Calculated properties

| formula | space group | case | theory | remark | change in total supercell magnetisation on introducing a vacancy [μ_B] |
|---|---|---|---|---|---|
| doubly ordered perovskite NaYNiWO6 | - | neutral V_O center | r²SCAN | - | 0.00 |
| Mo3Se4 | R-3 | neutral Mo vacancy | r2SCAN+rVV10 | - | 0.00 |
| ThIr2O6 | P-31m, No. 162 | neutral V_O center | r²SCAN | - | 0.00 |
| Nd4Pt3Ga16 | P4/mmm, No. 123 | neutral V_Ga center | r²SCAN | 4f moments left out | 0.00 |
| Cu2In2TeS3 | C2, No. 5 | neutral V_Cu center | r²SCAN | - | 0.00 |
| CdZnS2 | P-4m2, No. 115 | neutral V_Zn center | r2SCAN+rVV10 | - | 0.00 |
| Ag4HgGe2S7 | Cc, No. 9 | neutral V_Ag center | r²SCAN | - | 0.00 |
| YCuTe2 | P3m1 | neutral Cu vacancy | r2SCAN+rVV10 | - | 0.00 |
| SrNi4O8 | R-3m, No. 166 | neutral V_Ni center | r²SCAN | - | 0.00 |
| TaNb5C4 | C2/m | neutral C vacancy | r²SCAN | - | 0.00 |
| RbLuW2O8 | P-3m1, No. 164 | neutral V_W center | r²SCAN | - | 0.00 |
| Ac2S3 | Pnma | neutral S vacancy | r²SCAN | - | 0.00 |
| chalcopyrite silver gallium telluride | - | neutral V_Ag center | r2SCAN+rVV10 | - | 0.00 |
| AgCd2GaS4 | Pmn21 | neutral Cd vacancy | r²SCAN | - | 1.45 |
| La2TlIn | P4/mmm, No. 123 | neutral V_In center | r²SCAN | - | 0.00 |
| ScHf3N2 | P6_3/mmc, No. 194 | neutral V_N center | r²SCAN | - | 0.13 |
| CuFeO(PO4) | Pnma, No. 62 | neutral V_Fe center | r2SCAN+U | - | 6 |
| Hf5TaN3 | C2/m | neutral N vacancy | r²SCAN | - | 0.00 |
| Ba2CdSe3 | Pnma, No. 62 | neutral V_Se center | r2SCAN+rVV10 | - | 0.00 |
| potassium tetrasilicate | P-1, No. 2 | neutral V_O center | r²SCAN | - | 0.00 |
| Co3Ni2 | R-3m, No. 166 | neutral V_Co center | r²SCAN | - | -1.57 |
| silver(III) oxide | Fdd2, No. 43 | neutral V_O center | HSE | - | 0.00 |
| FeAlF5 | Immm, No. 71 | neutral V_Fe center | r2SCAN+U | - | 6 |
| Hf2ZnN | Cmcm, No. 63 | neutral V_N center | r²SCAN | - | 0.00 |